{"compound": "BaSrGa8", "space_group": "C2/m", "system": "+1% uniaxial strain along [100]", "method": "DFT (PBE)", "DOS within ~0.2 eV of EF [states/eV per atom]": 0.251, "E_strain [meV/atom]": 0.391, "σ (uniaxial, tension positive) [GPa]": 0.542}
{"compound": "In3GaSe4", "space_group": "P3m1", "system": "-1% isotropic strain within the (11-20) plane", "method": "PBE+D3", "calculated direct gap Eg,dir [eV]": 0.299}